Computed values

We ran DFT-HSE06 on a La substitutional on Hf (La_{Hf}) in ferroelectric orthorhombic HfO2 (charge +1, spin 1, about C1 symmetry, nucleus: O with 2 Hf at 2.02 to 2.13 Å, 1 O at 2.29 Å and 1 La at 2.49 Å, 2.29 Å from the atom with the most spin) (remark: a lower, rearranged state exists; the defect's images may have set the spin's place; the electron may be partly the host's own) and found that its ¹⁷O principal hyperfine coupling constant (smallest in magnitude) is 6.46 MHz, its intermediate-magnitude principal value of the ¹⁷O hyperfine tensor is 7.05 MHz, its oxygen-17 hyperfine interaction tensor eigenvalue farthest from zero is -83.4 MHz and its core-polarization contribution to the ¹⁷O isotropic hyperfine coupling constant is 25.8 MHz.
When an O vacancy defect neighboring a Mg substitutional on Zr (Vac_{O}–Mg_{Zr}) in monoclinic ZrO2 (charge -1, spin 1/2, on the O site with 3 Zr at a mean 2.09 Å, about C1 symmetry, nucleus: O with 4 Zr at 2.16 to 2.28 Å, 2.23 Å from the atom with the most spin) is calculated with DFT-HSE06, the ¹⁷O principal hyperfine coupling constant (smallest in magnitude) is -5.44 MHz, the intermediate-magnitude principal value of the ¹⁷O hyperfine tensor is -5.52 MHz, the oxygen-17 hyperfine interaction tensor eigenvalue farthest from zero is -9.94 MHz and the core-polarization contribution to the ¹⁷O isotropic hyperfine coupling constant is 0.84 MHz.
When a Si substitutional on Al neighboring a Si substitutional on Al (Si_{Al}–Si_{Al}) in sapphire (Al2O3) (charge +1, spin 1/2, about C1 symmetry, nucleus: O with 3 Al at 1.81 to 1.91 Å, 2.29 Å from the atom with the most spin) is calculated with DFT-HSE06 (remark: this charge is never the stable one), the ¹⁷O principal hyperfine coupling constant (smallest in magnitude) is -91.2 MHz, the intermediate-magnitude principal value of the ¹⁷O hyperfine tensor is -91.3 MHz, the oxygen-17 hyperfine interaction tensor eigenvalue farthest from zero is -131 MHz and the core-polarization contribution to the ¹⁷O isotropic hyperfine coupling constant is 9.11 MHz.